We ran rMS-RPBEl on TaZnGaMg (space group I4̄m2) and found that its average volume per atom is 16.5 Å³/atom. We ran HSE12 on Pt₂AgZn (space group Pmm2) and found that its density of states within about 0.2 eV of the Fermi energy is 0.253 states/eV per atom and its mean carrier speed at the Fermi energy is 10.27 10⁵ m/s. When CoIr₇ (space group Fm3̄m) is calculated with TM, the net spin moment is 0.39 μ_B/atom. We ran PET-OMAD-S (machine-learned potential) on Ca2PbSe3 (space group P-3m1) and found that its bulk modulus is 48 GPa. We ran HSE06 hybrid DFT on BaNiSn₃ (space group I4mm) (remark: without LO-TO splitting) and found that its ω_max(Γ) is 189 1/cm. We ran r2SCAN meta-GGA on Sc₆Ir₃RuTl₂ (space group I4mm) and found that its E_form is -0.83 eV per atom. We ran HSE06 hybrid DFT on Hg3ZnS4 (space group Amm2) (at 2 GPa) and found that its calculated energy gap is 0.95 eV. When Ta₃Ru (space group Fm3̄m) (in the unit cell of Ta₃Nb) is calculated with LAK, the density of states within about 0.2 eV of the Fermi energy is 0.782 states/eV per atom and the mean carrier speed at the Fermi energy is 4.057 10⁵ m/s. When Sc₂AgGa₃ (space group P3m1) is calculated with PBEsol+SOC, the density of states within about 0.2 eV of the Fermi energy is 0.297 states/eV per atom. We ran r2SCAN meta-GGA on ZrRuFePb (space group F4̄3m) (remark: without LO-TO splitting) and found that its ω_max(Γ) is 212 1/cm. We ran DFT (PBEsol) on SrMgS2O8 (space group P-3m1) (remark: without LO-TO splitting) and found that its ω_max(Γ) is 1184 1/cm. We ran DFT (PBEsol) on Y₃TaSe₇ (space group Cmcm) and found that its Θ_D (elastic) is 235.0 K. We ran vdW-DF2 on Cu₄SnPbSe₆ (space group Cm) and found that its average volume per atom is 27.3 Å³/atom. When SrPbMo₂O₈ (space group I4̄) is calculated with DFT (PBEsol), the average volume per atom is 14.6 Å³/atom. When Cu₂HgSnS₃Te (space group Cm) is calculated with HSE06 hybrid DFT, the maximum zone-centre phonon frequency ω_max of the modelled cell is 337.4 1/cm. When ordered Ba₀.₅Sr₀.₅O₂ (space group Cmmm) is calculated with DFT (PBEsol), the average volume per atom is 14.9 Å³/atom.